First-principles data

With r2SCAN, we obtain for an O atom (bonded to 1 In and 3 Zn; 3.05 Å from the defect) at an O vacancy holding one H (charge -1; as H on metal; the missing O was bonded to 2 In, 1 Ga and 1 Zn; nearest metals Ga at 1.8 Å, In at 2.1 Å, In at 2.2 Å, Zn at 2.2 Å and In at 3.5 Å) in a-InGaZnO (In:Ga:Zn = 5:1:3) (remark: not checked against measurements; a learned potential made the glass; it may ionize in a larger cell; metals trap two of the electrons, and in HSE06 such forms are almost never as stable as charge +1; without the cell's charged background, about 0.2 eV higher per unit of positive charge; with the core hole its sign may differ) a ΔE_B(O 1s, initial state) with respect to the pristine-film O average of -0.15 eV and an O 1s binding energy shift without final-state effects, relative to the same atom in the absence of the defect of 0.12 eV.
Calculations on a defect pair of a Zn vacancy and a Ga-on-Zn antisite defect (VZn–GaZn) in InGaZnO4 (P2/m) (with its cations ordered, net spin 1 μB at charge 0 and 0 μB at charge -1) with HSE06 + one-dimensional multiphonon theory (remark: one charge is never the lowest (negative U); the carrier changes its orbital on the way; from an extrapolated curve; near or past the s-wave limit, so it only shows fast capture; such values missed their lab check badly, and real capture can be far faster) yield a direct nonradiative multiphonon hole capture cross section at T = 300 K, initial charge state -1 of 1e-13 cm², a direct nonradiative multiphonon hole capture cross section at T = 150 K, initial charge state -1 of 2.3e-13 cm², a direct nonradiative multiphonon hole capture cross section at T = 450 K, initial charge state -1 of 5.8e-14 cm², a direct multiphonon rate coefficient for hole capture at T = 300 K into the defect with initial charge q = -1 of 8.1e-07 cm³/s and an apparent activation energy E_σ for hole capture at charge -1, from the cross-section near 300 K of -0.03 eV.
Calculations on a C atom (bonded to 3 H and Si; one of 2 alike) of intact adsorbed SiMe2(NMe2)2 on bare Pd(111) slab (coverage 0.95 per nm²) with RPBE ΔSCF on r²SCAN+rVV10 geometries (remark: its lab check passed, but had no case like this) yield a C 1s binding energy (referenced to the Fermi level, calibrated to one measured line) of 284.22 eV.
Calculations on the reaction CoH(PF3)4(g) + 1/2 H2O2(g) → Co(s) + 4 PF3(g) + H2O(g) with ωB97M-V with measured sublimation enthalpies (remark: this method missed its lab check) yield a heat of reaction at 298 K (ΔH) of -1.01 eV.
Calculations on an F atom (in C2F3O2; bonded to C; one of 3 alike) of reacted CF3COOH (split into C2F3O2 (on Cu) and H (on O)) on bare Cu2O(111) (coverage 0.81 per nm²) with r²SCAN on r²SCAN+rVV10 geometries (remark: another termination may be more stable; the surface is metastable, as it has a lower form; includes a rearrangement of the slab; other products may be lower) yield a ground-state QTAIM charge of F of -0.66 e.
With rev-vdW-DF2//r²SCAN+rVV10, we obtain for the etch step *Ga + *OH + HCl(g) + H2O(g) → *Ga-Cl + H2O(g) + H2O(g) (HCl turning OH into H2O, with H2O as the proton's relay) on hydroxylated β-Ga2O3(010) slab with a terminal OH density of 5.8 nm⁻² and a bridging OH density of 5.8 nm⁻² (1.37 nm² cell) (remark: not checked against measurements; a better way to the gas may need less; no saddle was found; the barrier from the intact adsorbed state is unknown) an effective activation energy E_a,eff (largest rise from any state to any subsequent state, desorption included) of 1.81 eV.
With ωB97M-V//ωB97X-D3(BJ), we obtain for the protonolysis reaction RhCl3 + CH3CH(CH3)OH → Rh(CH3CH(CH3)O)Cl2 + HCl in the gas phase (remark: this method missed its lab check on transition metals' reaction enthalpies; a ground state's spin is unsure) an enthalpy of reaction at 298 K of 8.5 kJ mol⁻¹, a Gibbs free energy of the products relative to the reactants at 100 °C and 1 bar of 22.0 kJ mol⁻¹, a Gibbs free energy of the products relative to the reactants at 200 °C and 1 bar of 25.9 kJ mol⁻¹, a Gibbs free energy of the products relative to the reactants at 300 °C and 1 bar of 29.7 kJ mol⁻¹ and a Gibbs free energy of the products relative to the reactants at 400 °C and 1 bar of 33.6 kJ mol⁻¹.
Calculations on Ta on Sb's site in stibnite Sb2S3 (Pnma) (on the 4c site with 5 S neighbours at a mean 2.70 Å) with HSE06 (remark: a lower state may be missing) yield a highest stable charge state of 2 e.